gas-phase dissociative electron attachment e⁻ + Si(nBu)F2 → Si(nBu)F⁻ + F / PBE0-D3(BJ)//ωB97X-D3(BJ) (remark: not checked against measurements) / thermochemical threshold Eth(0 K) 4.66 eV
gas-phase ion-pair formation e⁻ + ZnMe(OSiMe3) → Zn(OSiMe3)⁺ (rearranged) + CH3⁻ + e⁻ / ωB97M-V//ωB97X-D3(BJ) (remark: not checked against measurements) / thermochemical threshold Eth(0 K) 9.26 eV
gas-phase dissociative electron attachment e⁻ + GeH2Et2 → GeHEt2 + H⁻ / ωB97M-V//ωB97X-D3(BJ) (remark: not checked against measurements) / thermochemical threshold Eth(0 K) 2.82 eV
gas-phase dissociative electron attachment e⁻ + TaPhF4 → TaF4 + Ph⁻ / PBE0-D3(BJ)//ωB97X-D3(BJ) (remark: not checked against measurements) / thermochemical threshold Eth(0 K) 2.53 eV
gas-phase dissociative electron attachment e⁻ + Al(vinyl) → Al⁻ + C2H3 / ωB97M-V//ωB97X-D3(BJ) (remark: not checked against measurements) / thermochemical threshold Eth(0 K) 3.17 eV
the gas-phase dissociative electron attachment e⁻ + GeHCl → GeH + Cl⁻ / r2SCAN-D4//ωB97X-D3(BJ) (remark: not checked against measurements) / thermochemical threshold Eth(0 K) 0.50 eV
the gas-phase dissociative ionization e⁻ + CF3CHFCHF2 → CF3CHF + CHF2⁺ + 2 e⁻, parent molecule: 1,1,1,2,3,3-hexafluoropropane / r2SCAN-D4//ωB97X-D3(BJ) / thermochemical threshold Eth(0 K) 12.35 eV
electron attachment to an isolated ZrF2(OH)2 molecule with dissociation into neutral ZrF2(OH) and the OH⁻ anion / CCSD(T)//ωB97X-D3(BJ) (remark: not checked against measurements) / thermochemical threshold Eth(0 K) 3.76 eV